{"compound": "ScSi", "space_group": "Cmcm", "method": "DFT-r2SCAN", "resistivity–mean free path product along the worst axis [×10⁻¹⁶ Ω m²]": 26.6}
{"compound": "SrCd2Ge2", "space_group": "I4/mmm", "method": "DFT-r2SCAN", "resistivity–mean free path product along the worst axis [×10⁻¹⁶ Ω m²]": 26.7}
{"compound": "La₃Au₂Si₃", "space_group": "Cmcm", "method": "DFT-r2SCAN", "resistivity–mean free path product along the worst axis [×10⁻¹⁶ Ω m²]": 38.7}
{"compound": "Mg8Pt2Au", "space_group": "C2/m", "method": "DFT-r2SCAN", "resistivity–mean free path product along the worst axis [×10⁻¹⁶ Ω m²]": 15.8}
{"compound": "Ta₂Nb₁₀RuAu₃", "space_group": "Pmmm", "method": "DFT-r2SCAN", "resistivity–mean free path product along the worst axis [×10⁻¹⁶ Ω m²]": 18.5}
{"compound": "Mg2MnPt3", "space_group": "Cmmm", "method": "DFT-r2SCAN", "resistivity–mean free path product along the worst axis [×10⁻¹⁶ Ω m²]": 25.7}
{"compound": "Na₂MnTe₃", "space_group": "C2/m", "method": "r2SCAN+rVV10", "resistivity–mean free path product along the worst axis [×10⁻¹⁶ Ω m²]": 191, "spin polarization P of the electric current [%]": 100}
{"compound": "MnNi₄", "space_group": "I4/m", "method": "DFT-r2SCAN", "resistivity–mean free path product along the worst axis [×10⁻¹⁶ Ω m²]": 10.8, "spin polarization P of the electric current [%]": 79}